Computed values

rev-vdW-DF2//r2SCAN+rVV10 predicts that the removal of one surface atom as ZnF2(g) on InGaZnO4 (amorphous, OH-terminated, rearranged) with F substituted for OH at an areal density of 3.4 nm⁻² (1.16 nm² cell) (remark: not checked against measurements; an upper bound; one patch of a glass that a learned potential made) has a removal energy at the easiest site found, with any ligands taken from the surface of 3.58 eV.

r2SCAN+rVV10 predicts that tetragonal P42/nmc ZrO2 (stress-free) has a density ρ of 6.094 g/cm³ and an effective polar phonon wavenumber of 210 cm⁻¹.